Simulation summary

Calculations on an O atom (neighbours Zn at 1.84 Å (which has 4 O), Ga at 1.92 Å (4 O), In at 2.08 Å (5 O); 3.6 Å from the defect) at interstitial H (charge -1; as H on metal; nearest metals Ga at 1.7 Å, In at 2.0 Å, In at 2.4 Å, In at 3.2 Å and Ga at 3.4 Å) in InGaZnO4 in a low-density amorphous state at 4.75 g/cm³ with HSE06 on r2SCAN geometries (remark: such values missed their lab check; a learned potential made the glass; usually not the lowest form at this charge) yield a quadrupole coupling C_Q of ¹⁷O of 3.70 MHz and a field-gradient asymmetry η of 0.11.